Simulation summary

HISS predicts that Ga replacing Hf near the interface of an amorphous HfO2 layer on amorphous In3GaZn2O8 (z = 1.4 Å into a-HfO2 (z = 0 at interface 1), bonding neighbors: 6 O) (remark: one site in one model; shallow levels aren't counted) has a stable charge with the Fermi level at the VBM of amorphous In3GaZn2O8 of 0.00 e and a stable charge with the Fermi level at the CBM of amorphous In3GaZn2O8 of -1 e.